Crystal & Symmetry & Method & Remark & Result \\
\hline
K$_2$CuAlP$_2$ & No. 72 & DD-r2SCANH with spin-orbit coupling & - & theoretical bandgap energy 2.0 eV \\
Dy$_3$ZnC & No. 221 & r2SCAN+rVV10 & - & atomic volume 23 A^3/atom \\
MnCrSeS & No. 8 & r2SCAN+rVV10 & - & magnetic moment 0.0 Bohr magnetons per atom \\
Fe$_2$Cl$_5$ & No. 12 & r2SCAN+rVV10 & the magnetic order is undecided & maximum atomic magnetic moment μ$_{max}$ 3.70 Bohr magnetons; saturation magnetic polarisation J$_s$ 0.00 T; magnitude of the spin polarization at the Fermi level 0.0 %; energy advantage of parallel spin alignment over the best alternative arrangement -1 meV per magnetic atom \\